Computed values

formula & space group & system & functional & surface energy γ [J/m2] \\
\hline
monoclinic Lu$_{2}$O$_{3}$ & - & (20-1) surface & r2SCAN & 1.0 \\
intermetallic Ag$_{5}$Au$_{4}$Zn$_{2}$ & P2/m & (10-2) surface & r2SCAN & 0.9 \\
Ti$_{2}$NbO$_{6}$ (titanium niobium oxide) & P-31m & (10-11) surface & r2SCAN & 0.9 \\
Ni3Be2Si & P-3m1 & (10-10) surface, no spin & r2SCAN+rVV10 & 2.4 \\
Nb7Mo2 & Immm & (120) surface & r2SCAN & 2.6 \\
SrSCl & C2/m & (20-1) surface & r2SCAN+U & 0.0 \\
Rb3SbSe4 & Pnma & (010) surface & r2SCAN+rVV10 & 0.3 \\
intermetallic Ni$_{2}$Ga & P6$_{3}$/mmc & (21-31) surface, spin-unpolarized & r2SCAN & 2.0 \\